Computed values

| Crystal | Symmetry | Case | Theory | Remark | Result |
|---|---|---|---|---|---|
| In-Zn-O in the amorphous phase (In:Zn at. ratio 2:1) | - | O atom (bonded to 3 In and 1 Zn; 2.91 Å from the defect) at interstitial H (charge -1; as H on metal; nearest metals In at 1.9 Å, In at 2.0 Å, Zn at 2.9 Å, In at 3.1 Å and In at 3.1 Å) | DFT-r2SCAN | not checked against measurements; a learned potential made the glass; usually not the lowest form at this charge; without the cell's charged background, about 0.2 eV higher per unit of positive charge; with the core hole its sign may differ | O 1s binding energy shift without final-state effects, relative to the O average in the defect-free film -0.17 eV; initial-state O 1s core-level binding energy shift relative to the same atom in the defect-free structure -0.08 eV |
| polar orthorhombic (Pca21) Hf0.5Zr0.5O2 with N on 3.12% of the anion sites and F on 3.12% of the anion sites | - | stress-free, one quasi-random Hf16Zr16O60N2F2 cell, single domain, axis 1 the long one and 3 along the polarization as counted from fluorite | DFT-r2SCAN | not checked against measurements | piezoelectric modulus d33 -1.0 pm/V; piezoelectric modulus d31 -3.6 pm/V; piezoelectric modulus d32 -2.2 pm/V; piezoelectric modulus d15 -3.5 pm/V; piezoelectric modulus d24 6.9 pm/V; effective thin-film piezoelectric constant d33,f, clamped in plane, along c -2.68 pm/V |
| thermal ALD of Co on Co(0001) from Co(Me-amd)2, then O3 | - | doses: 10 Pa for 2 s then 100 Pa for 10 s, with 5 s purges, Me-amd: N,N'-dimethylacetamidinate | a mean-field microkinetic model on RPBE//rev-vdW-DF2 (worse than guessing on published processes) | this model missed its lab check; the growth of metal is probably false, as such processes give oxides; the model has no sink for the precursor's carbon, so any that stays limits growth; saturation is unsure, as dense layers rebuild the surface; no growth of Co, with solid Co3O4 favoured; that may be false, as this functional puts deposition too far uphill | net areal density of Co atoms added per cycle at 100 °C 0.00 atoms/nm²; net areal density of Co atoms added per cycle at 200 °C 0.00 atoms/nm²; net areal density of Co atoms added per cycle at 300 °C 0.00 atoms/nm²; net areal density of Co atoms added per cycle at 400 °C 0.00 atoms/nm² |
| tetragonal rutile tin dioxide | - | C at the O position (CO), net spin 1 μB at charge +3 and 0 μB at charge +2 | DD-r2SCAN | it has rearranged away from the named sites; the same atoms are lower as another defect; one vibration describes it poorly; such values missed their lab check | Huang–Rhys factor S for relaxation in charge state +3 from the geometry of charge state +2 44; effective phonon energy ħΩ in charge state +3, along the +3/+2 configuration coordinate 50 meV; effective phonon energy ħΩ in charge state +2, along the +3/+2 configuration coordinate 23 meV |
| additional sodium atom in the amorphous HfO2 matrix | - | charge +1, mean over cells | RPA on r2SCAN's orbitals | not checked against measurements; a learned potential made the glass; a lower path may be missing; from 1 of 4 cells | shift relative to r2SCAN in the migration barrier over 10 Å from the lowest site 0.05 eV |
| HF-modified GaN(0001) (1.9 HF adsorbed per nm², top Ga initially 75% OH-capped and 25% H2O-capped) | - | 1.05 nm² cell | rev-vdW-DF2//r2SCAN+rVV10 | a rebuilt layer, which a real surface needn't reach; the polar slab has an unscreened field; the starting surface has a lower form | vacuum level shift relative to the unmodified surface, referenced to the electrostatic potential deep in the slab 0.17 eV |
| hydroxylated hexagonal La2O3(0001) (10.0 OH/nm²) | - | Mo atom (bonded to 2 O and 2 Cl, and to 2 O of the surface) of intact adsorbed MoO2Cl2, coverage 0.83 per nm² | r2SCAN ΔSCF on r2SCAN+rVV10 geometries | not checked against measurements; one of several forms of this termination; the surface is metastable, as it has a lower form; partly dissociated, with a bond stretched by over 18%; a bond of the surface opens; less sure for a transition metal in a compound | Mo 3d5/2 initial-state CLS (vs. Mo bonded to 2 O and 2 Cl in gas-phase MoO2Cl2) -2.03 eV |
| Q³ α-cristobalite SiO2(101) surface (4.9 SiOH nm⁻²) | - | band of the antisymmetric C-H stretch of CH3 bonded to Si (6 modes per cell) at the reacting site before the step O-SiMe3* + Al2Me6 → O-Al2Me5* + SiMe4 (earlier: SiMe3(NMe2) binds at O-H and loses NMe2 as HNMe2), 1.6 nm² cell | DFT-PBEsol | - | avg. bond length (stretching bonds) 1.104 angstrom |
| zinc-blende InP | F-43m | C on P's site next to Cd on In's site, charge -1, C3v symmetry, atom: the defect's C, with 3 In and 1 Cd as neighbours | DFT-r2SCAN | a nearby empty level may soften the modes too much; may depend on the cell's size and k-points | single-atom spring constant k_max along the stiffest direction with all other atoms clamped 11.9 eV/Å²; middle eigenvalue of the on-site force-constant matrix with all other atoms held fixed 11.9 eV/Å²; smallest eigenvalue of the on-site force-constant matrix with all other atoms held fixed 4.41 eV/Å² |
| monoanion [Sn(C3H2O4)(OH)3(H2O)]⁻ in water solution | - | distorted octahedral, singlet, ligand bound by 2 carboxyl O; ligand, in any protonation state: malonate | ωB97M-V/SMD//B3LYP-D4 with no outer waters | - | minimum WBI of the Sn–O bonds to the ligand's carboxyl donor atoms 0.41; highest Sn–O(carboxyl) Wiberg bond order 0.42; min. Sn–O(hydroxo) Wiberg bond order (WBO) 0.59; largest Wiberg index between tin and any coordinated OH⁻ 0.60; WBI(Sn–OH₂) 0.26 |
| NH2 on the (321) surface of molybdenum precovered with 1.2 C6H6 species per nm² | - | 1.67 nm² cell | rev-vdW-DF2 | - | smallest bond length between N of the adsorbate and Mo of the surface 2.16 angstrom; maximum N-H bond length within the adsorbate 1.03 angstrom |
| additional nickel atom in the amorphous GeO2 matrix | - | mean over cells' lowest sites | r2SCAN+rVV10 on r2SCAN geometries | not checked against measurements; a learned potential made the glass | (+1/+2) thermodynamic transition level above the valence band edge 2.31 eV; (0/+1) thermodynamic transition level above the valence band edge 2.32 eV |